DFT results

According to PBE+D3(BJ), MgCdBr2I2 (space group Pmm2, orthorhombic) has a total (electronic + ionic) dielectric constant of 7.